optB86b-vdW run on PbSiAs2 (space group R3m, #160), ultrathin sheet, thickness of 2 layers (remark: doubtful) finished: work function = 3.85 eV
PET-OMat-S (machine-learned potential) run on W3GeSi5 (010) (space group Fmm2, #42), 13.8 Å thick film finished: surface energy = 2.04 J/m²
SevenNet-0+D3(BJ) (machine-learned potential) run on rutile TiO2 (space group P42/mnm), (110) surface, 9.7 Å film finished: surface energy = 1.06 J/m²; vs experiment: TiO2 (rutile, P42/mnm): mean surface energy 2.2 J/m² (surface enthalpy)
RPBE run on Ga2Al2P3As (010) (space group Cm, #8), 9.8 Å thick film finished: ionization energy = 5.47 eV